Computed values

According to r²SCAN, rocksalt titanium nitride (Fm-3m, #225) has a Ti 3d electron count per atom (filled states) of 2.5, an occupied Ti 3d band centre relative to E_F of -4.10 eV, a N 2p electron count per atom (filled states) of 4.2 and an occupied N 2p band centre relative to E_F of -5.57 eV.
At the r²SCAN level, Ca6Au5Ge (Cmmm) shows an avg. Bader charge (Ca) of 1.39 e, an avg. Bader charge (Au) of -1.35 e and an avg. Bader charge (Ge) of -1.60 e.
At the r²SCAN level, AlMnLa3S7 (P63, #173) shows a V_zz at the La nucleus of 10.7 ×10²¹ V/m², an EFG asymmetry parameter η at the La site of 0.78, an unsigned quadrupole coupling constant (QCC) of La of 53.2 MHz, a maximum lanthanum nuclear quadrupole resonance (NQR) frequency of 10.7 MHz, a V_zz at the Mn nucleus of -0.53 ×10²¹ V/m² and an EFG asymmetry parameter η at the Mn site of 0.00.
At the r²SCAN level, CuAu6Ge (I4/mmm) shows a worst-axis ρ_0λ of 15.8 ×10⁻¹⁶ Ω m².
At the r2SCAN+rVV10 level, In2HgTl2Cl6 (P-1, #2) shows a V/N of 27.4 A^3/atom.
At the r²SCAN level, Al3Nb12Ti (Pmmm, #47) shows an absorption cross section per particle volume (C_abs/V) for a small sphere immersed in water, 400 to 700 nm of 12 μm²/μm³ and an absorption cross section per particle volume (C_abs/V) for a small sphere immersed in water, 700 to 1350 nm of 3.6 μm²/μm³.
According to r²SCAN, Ti5BSb3 (P63/mcm, #193) has a N_3d(E_F) of Ti in states/(eV·Ti atom) of 0.58, a N_2p(E_F) of B in states/(eV·B atom) of 0.092, a N_5s(E_F) of Sb in states/(eV·Sb atom) of 0.005 and a N_5p(E_F) of Sb in states/(eV·Sb atom) of 0.038.
According to r²SCAN, FeTeS (Pmn21, #31) has a V/N of 17.3 A^3/atom.
At the r²SCAN level, Al2Ir2MnTi2Mg (P-4m2, #115) shows an avg. Bader charge (Mg) of 1.56 e, an avg. Bader charge (Ti) of 1.33 e, an avg. Bader charge (Mn) of 0.17 e, an avg. Bader charge (Ir) of -3.68 e and an avg. Bader charge (Al) of 1.50 e.
According to r2SCAN+rVV10, SnCd2Cs3Cl9 (P-3m1, #164) has an E_above_hull of 6 meV atom⁻¹, a cohesive energy of 3.16 eV/atom, a ρ of 3.91 g/cc and a formation enthalpy with spin-orbit coupling of -1.808 eV/atom.
According to r²SCAN, Sn2InCu2 (C2/c, #15) has an ε_2^inter(3 eV) of 7.6 and an ε_2^inter(5 eV) of 4.4.
According to r²SCAN, IrCoSc2 (P4/mmm, #123) has a saturation magnetization of 0.048 T and a spin polarization of the density of states at the Fermi level of 18 %.